Calculated properties

bare TiN(100), reaction Co(CO)3(NO) → Co(CO)3* + NO* at a full inhibitor layer of butanethiol (bound by BuSH → C4H9S* + ½ H2; 5.6 per nm²), 1.78 nm² cell, gas at 10 Pa by transition-state theory on r²SCAN+rVV10 (remark: not checked against measurements; from a constrained structure, not a true saddle; its electronic state is in doubt; other bonds change too; the inhibitors move aside, over an unknown barrier; the reference layer relaxed to a lower form; the top is only an upper limit; the top may be a constrained point on the way into the layer; with estimated vibrations) => log10 of the rate constant of the reaction from the adsorbed state in s⁻¹ (250 °C) -10.7
clean Mo(110), reaction Al(iBu)3 → Al(iBu)2* + iBu* (Al(iBu)3 = triisobutylaluminium) at a full inhibitor layer of butanethiol (bound by BuSH → C4H9S* + ½ H2; 5.9 per nm²), less one molecule per cell,, 1.54 nm² supercell, gas pressure 10 Pa by transition-state theory on r²SCAN+rVV10 (remark: not checked against measurements; a surface atom is drawn up, over an unknown barrier; from a constrained structure, not a true saddle; with estimated vibrations) => log10 of the prefactor of the reaction from the adsorbed state in s⁻¹ (250 °C) 11.9, log10 of the rate constant of the reaction from the adsorbed state in s⁻¹ (250 °C) -44.3